DFT results

Q: What does LDA give for monoclinic Hf<sub>3</sub>TaS<sub>6</sub>TeSe (space group Cm, no. 8) (remark: doubtful: it includes the strain energy of another functional's geometry)?
A: The energy of mixing from Hf3TaS6Se2 and Hf3TaS6Te2 in the C2/m structure is 1.853 meV/atom.